First-principles data

PtO2 (P63mc), V on Pt's site / r2SCAN+rVV10 with HSE06 band edges / trap level Et − Ev (+1/0): 0.96 eV / trap depth Ec − Et (+1/0): 2.09 eV / trap level Et − Ev (0/-1): 1.98 eV / trap depth Ec − Et (0/-1): 1.06 eV
Sr5Ti2N6 (C2/c), Ti vacancy / HSE / trap level Et − Ev (+2/+1): 1.61 eV / trap depth Ec − Et (+2/+1): 0.98 eV / trap level Et − Ev (-1/-2): 2.30 eV / trap depth Ec − Et (-1/-2): 0.29 eV / trap level Et − Ev (-2/-4): 2.47 eV / trap depth Ec − Et (-2/-4): 0.12 eV
Na₂Cu₄S₃ (C2/m), sodium interstitial, under the most favorable growth conditions for the defect / r2SCAN with HSE06 band edges (remark: further charges may be stable) / defect formation energy with EF halfway between the VBM and CBM: 1.86 eV
Sr2Mn2SnO8 (C2/m), (110) surface, ending in O over O and Sr, from the bulk band edges / HSE / VBM depth below vacuum: 6.2 eV
Pd4Si (Cmmm), neutral Si vacancy, Si-rich / r²SCAN / formation energy without structural relaxation: 3.60 eV / variation of the total magnetic moment: 0.0 μ_B
vacancy-ordered double perovskite cesium hexachlorostannate, (3 3 1) face, terminated by 2 Cl over CsCl, from the bulk band edges / HSE / VBM depth below vacuum: 8.2 eV
CuIn₃P₂Te₂ (P-4m2), tellurium-on-phosphorus antisite defect / r2SCAN+rVV10 with HSE06 band edges / trap level Et − Ev (+1/0): 0.80 eV / trap depth Ec − Et (+1/0): 0.01 eV
AgMoO₂(PO₄) (P2₁/c), silver monovacancy, crystallographic site 4e at (0.08, 0.21, 0.13), synthesis conditions most favoring the defect / r2SCAN with HSE06 band edges (remark: further charges may be stable) / defect formation energy with EF halfway between the VBM and CBM: 0.46 eV
Ag2Mg2SeO6 (C2/m), (13-1) surface, ending in O over 2 O, from the bulk band edges / r²SCAN / VBM depth below vacuum: 5.8 eV
B-Ta2O5 (C2/c), Sc on Ta's site, in the growth that favours it most / r2SCAN with HSE06 band edges (remark: further charges may be stable) / defect formation energy with EF halfway between the VBM and CBM: 1.38 eV
SrBi₆O₄(PO₄)₄ (P-1), bismuth monovacancy, 2i, frac. coords. 0.33 0.13 0.51, growth conditions minimizing the defect's E_form / r2SCAN with HSE06 band edges (remark: further charges may be stable) / defect formation energy with EF halfway between the VBM and CBM: 1.41 eV
La₂Cu₃Ga (Fmmm), (0 0 1) face, terminated by half a plane of CuGa over 2 La / r²SCAN / workfunction: 3.5 eV
celestine (strontium sulfate), oxygen monovacancy, position 8d, fractional coordinates 0.08, 0.02, 0.81, growth limit with the lowest E_form for this defect / r2SCAN with HSE06 band edges / defect formation energy with EF halfway between the VBM and CBM: 0.86 eV
cadmium cyanamide (CdCN₂) (R-3m), nitrogen-on-cadmium antisite defect / DD-RSH-CAM / trap level Et − Ev (+1/-1): 0.79 eV / trap depth Ec − Et (+1/-1): 3.78 eV
molybdenum trioxide-II, substitutional chlorine on the oxygen site, crystallographic site 2e, x/a = 0.23, y/b = 0.25, z/c = 0.45 / r2SCAN+rVV10 with HSE06 band edges (remark: further charges may be stable) / luminescence band width at 300 K for capture of a hole by the defect with charge 0: 0.55 eV
Ba2Zn3As2O2 (I4/mmm), (101) surface, ending in ZnO over As, from the bulk band edges / HSE / EA: 3.5 eV
RbNaTiO₃ (C2/c), (1 0 -1) face, terminated by O over RbNaTiO, from the bulk band edges / HSE / EA: 0.8 eV
Ni₂ZrSn (Fm-3m), neutral zirconium monovacancy, zirconium-rich environment / r²SCAN / formation energy without structural relaxation: 3.21 eV / variation of the total magnetic moment: 0.0 μ_B
C16H12MnN2O4 (P-1), (112) surface, ending in H (out of CH) over O (out of OH2), N, half a plane of C, H, 2 H (out of OH2), C (out of CH) and C, from the bulk band edges / r2SCAN+rVV10 / VBM depth below vacuum: 5.0 eV
Y-124 (Y-124), (0 1 0) face, terminated by Ba over O / r²SCAN / workfunction: 2.2 eV
antipolar orthorhombic zirconia, substitutional aluminum on the zirconium site / r2SCAN with HSE06 band edges / no. of unpaired electrons for defect charge +2: 1 / no. of unpaired electrons for defect charge +1: 0.00 / no. of unpaired electrons for defect charge -1: 0.00
HfZr₂NiRh₂Al₃ (Amm2), (0 1 0) face, terminated by Zr over Rh / r²SCAN / perpendicular relaxation of the outermost zirconium atoms away from the slab's central plane: -0.24 angstrom
BeCdSi2P4 (I-4), Si on Be's site / DD-RSH-CAM (remark: further charges may be stable) / trap level Et − Ev (+2/+1): 1.24 eV / trap depth Ec − Et (+2/+1): 0.85 eV / trap level Et − Ev (+1/0): 1.64 eV / trap depth Ec − Et (+1/0): 0.45 eV
Cu₂CrCl₆ (P-1) / r2SCAN+U+rVV10 / exfoliation energy per unit area: 13.8 meV/Å^2 / E_exfol/atom: 49 meV/atom / interlayer binding energy for an energetically more favourable stacking: 14.0 meV/Å^2 / monolayer WF: 6.00 eV
Sr2InTaO6 (P21/c), (10-1) surface, ending in O over O and O, from the bulk band edges / r²SCAN / EA: 1.9 eV
CuTe₂I (P2₁/c), (0 0 1) face, terminated by I over 2 Te / r2SCAN+rVV10 / γ_surf: 0.2 J m-2
Zn₃GaAlSe₆ (R3), aluminum monovacancy, under the most favorable growth conditions for the defect / r2SCAN with HSE06 band edges / defect formation energy with EF halfway between the VBM and CBM: 1.56 eV
CaMg₂(SO₄)₃ (P6₃/m) / r²SCAN / distance to the convex hull: 6 meV/atom / cohesive energy Ec: 4.90 eV atom⁻¹ / mass per unit volume: 2.83 g/cm3
BaO (P63/mmc), (0001) surface, ending in BaO over BaO / r2SCAN+rVV10 / E_CBM − ESS (lowest unoccupied surface state): 0.16 eV / mean tensile surface stress (τ11 + τ22)/2: 1.2 N/m
half-Heusler TiCoAs (F-43m), (1 1 1) face, terminated by As over Co, from the bulk band edges / HSE / VBM depth below vacuum: 5.7 eV
Sr₂BiScO₆ (P2₁/c), substitutional manganese on the scandium site / r2SCAN with HSE06 band edges (remark: further charges may be stable) / luminescence band width at 300 K for capture of a hole by the defect with charge 0: 0.53 eV
Sr₂VO(AsO₄)₂ (Cc), (0 1 0) face, terminated by 2 O over Sr and As / r2SCAN+U / E_CBM − ESS (lowest unoccupied surface state): 0.21 eV / mean tensile surface stress (τ11 + τ22)/2: 0.8 N/m